First-principles data

crystal & space group & theory & DOS near EF (about ±0.2 eV) [states/eV per atom] & orientationally averaged unscreened plasma frequency [eV] & intraband plasma energy for polarisation parallel to the basal plane [eV] & bare c-axis plasma frequency ωp,c [eV] & ρ × λ (directional average) [10⁻¹⁶ Ω m²] & basal-plane resistivity scaling figure of merit (ρ0λ) [10⁻¹⁶ Ω m²] \\
\hline
SrCa₂LiN & P4/mmm & LDA & 0.732 & 3.231 & 3.164 & 3.361 & 18.97 & 20.21 \\